r²SCAN gives HfZr₂Ni₂AuZn₃ (space group Amm2) a number of 5d electrons per gold atom in filled states of 9.6, an occupied Au 5d band center relative to the Fermi level of -5.52 eV, a number of 3d electrons per zinc atom in filled states of 9.9 and an occupied Zn 3d band center relative to the Fermi level of -7.38 eV.

r2SCAN+U predicts that BiMn2O6 (space group P-31m) has a C11 of 324 GPa, a C12 of 124 GPa, a C13 of 120 GPa, a C33 of 228 GPa, a C44 of 95.8 GPa and a C15 of -17.9 GPa.

r2SCAN+U+rVV10 gives CsV(C₂O₄)₂·6H₂O (space group C2/m) a number of 2p electrons per carbon atom in filled states of 1.9, a barycentre of the filled part of the C 2p band referenced to the valence band edge E_v of -7.23 eV, a number of 2p electrons per oxygen atom in filled states of 4.8 and a barycentre of the filled part of the O 2p band referenced to the valence band edge E_v of -4.47 eV.

r²SCAN predicts that Ba3Sr6Ag (space group P21/m) has an average volume per atom of 54.3 Å^3/atom.

r²SCAN predicts that LiCuSnO₄ (space group C2/m) has a principal EFG component V_zz at the Li site of -0.089 ×10²¹ V/m², a η of the EFG at Li of 0.72, an unsigned quadrupole coupling constant (QCC) of Li of 0.086 MHz, a highest NQR transition frequency for Li of 0.047 MHz, a principal EFG component V_zz at the Sn site of -11.7 ×10²¹ V/m² and a η of the EFG at Sn of 0.62.

r²SCAN predicts that Fe₂Ni₈Cu (space group C2/m) has a total magnetic moment per atom of 1.03 Bohr magnetons per atom.

r²SCAN predicts that Y₆ScIn₃ (space group P2₁/m) has a shortest Y–In distance of 3.16 Å, a shortest Y–Sc distance of 3.37 Å and a distance between nearest yttrium atoms of 3.40 Å.

r²SCAN gives Na₃Ag₄F₈ (space group C2/m) a DOS(E_F) of 0.51 per eV per atom.

r²SCAN gives CdPtF₆ (space group R3̄) a number of 4d electrons per cadmium atom in filled states of 9.9, a barycentre of the filled part of the Cd 4d band referenced to the valence band edge E_v of -6.01 eV, a number of 5d electrons per platinum atom in filled states of 7.3, a barycentre of the filled part of the Pt 5d band referenced to the valence band edge E_v of -3.09 eV, a number of 2p electrons per fluorine atom in filled states of 5.6 and a barycentre of the filled part of the F 2p band referenced to the valence band edge E_v of -3.49 eV.

r2SCAN+U predicts that MnFe₃(PO₄)₄ (space group Pc) has a total magnetic moment per atom of 0.00 Bohr magnetons per atom.

r2SCAN+rVV10 gives RaGdCuSe₃ (space group Cmcm) a formation enthalpy of -1.80 eV per atom.

r²SCAN gives the 119Sn Mössbauer spectrum of V₈Sn (space group I4/mmm) a δ_IS (Sn, rel. to CaSnO₃ or SnO₂) of 1.54 mm/s, a tin quadrupole splitting Δ of -0.69 mm/s, a principal EFG component V_zz at the Sn site of 8.32 ×10²¹ V/m² and a η of the EFG at Sn of 0.03.

r²SCAN gives RhPt₅Zn₄ (space group P4/mmm) a bare intraband plasma frequency ħω_p of 6.14 eV, a minimum Drude plasma frequency over polarization directions of 5.30 eV, a localized surface plasmon resonance quality factor −ε_1/ε_2 at 633 nm of 0.31, an α_s (opaque sample) of 32 %, a T_vis of a 10 nm film of 24 % and a width of the hyperbolic frequency range of 0.00 eV.

r²SCAN gives Hf₃ZrFe₄ (space group P4/mmm) an average volume per atom of 15.6 Å^3/atom.

r²SCAN gives Y₂Nb₂GeSi (space group P4mm) a total magnetic moment per atom of 0.23 Bohr magnetons per atom.

r2SCAN+U+rVV10 gives TlCaFeBr₅ (space group C2/c) a shortest Fe–Br distance of 2.46 Å, a shortest Ca–Br distance of 2.77 Å and a shortest Tl–Br distance of 3.18 Å.

r²SCAN gives CdBeSe₂ (space group P4̄m2) an energy separation between the two highest valence bands of 0.00 eV.

r²SCAN gives CrGeON (space group Pmc2₁) a band gap pressure coefficient of 14.1 meV/GPa, a calculated bandgap volume deformation potential α_V of -1.30 eV, a calculated rate of change of the minimum vertical gap with the natural logarithm of volume of -1.30 eV, a volume dependence of the magnetic moment, ∂ln m/∂ln V of 0.60 and a bulk modulus under hydrostatic loading of 92.0 GPa.

r²SCAN predicts that YHfB₄ (space group P6/mmm) has a 4d-projected local density of states at the Fermi level per eV per yttrium atom of 0.52, a 5d-projected local density of states at the Fermi level per eV per hafnium atom of 0.37 and a 2p-projected local density of states at the Fermi level per eV per boron atom of 0.078.

r²SCAN gives Sr₂Ag₃Au (space group Cm) a C46 of 3.6 GPa.

r²SCAN predicts that Y2Pt3CuAl4 (space group P-4m2) has a mean net atomic charge of Y from Bader analysis of 1.81 e, a mean net atomic charge of Pt from Bader analysis of -3.24 e, a mean net atomic charge of Cu from Bader analysis of -0.94 e and a mean net atomic charge of Al from Bader analysis of 1.77 e.

r²SCAN gives Ca₈Mg₂Au (space group C2/m) an avg. Bader vol. (Ca) of 21.1 Å3, an avg. Bader vol. (Mg) of 74.0 Å3 and an avg. Bader vol. (Au) of 66.8 Å3.

r²SCAN predicts that MoMnFe₂ (space group F4̄3m) has an imaginary part of the interband dielectric function at 0.5 eV of 61, an imaginary part of the interband dielectric function at 0.75 eV of 55, an imaginary part of the interband dielectric function at 1 eV of 39, an imaginary part of the interband dielectric function at 1.25 eV of 35, an imaginary part of the interband dielectric function at 1.5 eV of 38 and an imaginary part of the interband dielectric function at 2 eV of 32.

r²SCAN gives ZrAl₂Ge (space group I4/mmm) an avg. Im ε_inter for λ from 800 to 2500 nm of 24.